{"formula": "bare Al(111)", "case": "ordered monolayer of the amine C4H11N (R-NH2 → RNH2*, R = butyl), 4.15 molecules per nm², 2 per cell", "xc": "optB88-vdW on rev-vdW-DF2 geometries", "remark": "not checked against measurements; noisy by about 0.05 eV", "bare-surface work function Φ_0 [eV]": 4.21}
{"formula": "clean copper (110) surface", "case": "ordered monolayer of the phosphonic acid C12H27O3P (R-PO(OH)2 → RPO3H* + ½ H2, R = dodecyl), surface density 4.46 molecules per nm², 2 in each cell", "xc": "optB88-vdW on rev-vdW-DF2 geometries", "remark": "not checked against measurements; noisy by about 0.05 eV", "bare-surface work function Φ_0 [eV]": 4.75}